First-principles data

Task: estimate the HSE06 result for the Be_Si-N_C complex in 4H-carborundum (4H polytype, charge 0, spin 1/2, on the hexagonal site of C and the hexagonal site of Si, about Cs symmetry, nucleus: C with 1 Be at 1.81 Å and 3 Si at 1.85 to 1.87 Å, 3.17 Å from the atom with the most spin, mean of 2 alike).
Answer: ¹³C hyperfine tensor eigenvalue with the smallest absolute value 6.82 MHz, A(¹³C) principal value (second largest in magnitude) 7.17 MHz, largest-magnitude principal component of the carbon-13 HFC tensor 27.1 MHz and core spin-polarisation contribution to the ¹³C Fermi contact term -7.22 MHz

Q: What does HSE06 give for Pd_C in diamond (carbon) (charge -2, spin 1, about C3v symmetry, nucleus: C with 4 C at 1.52 to 1.55 Å, 3.93 Å from the atom with the most spin, mean of 6 alike)?
A: The ¹³C hyperfine tensor eigenvalue with the smallest absolute value is 18.6 MHz, the A(¹³C) principal value (second largest in magnitude) is 18.6 MHz, the largest-magnitude principal component of the carbon-13 HFC tensor is 23.2 MHz and the core spin-polarisation contribution to the ¹³C Fermi contact term is -1.16 MHz.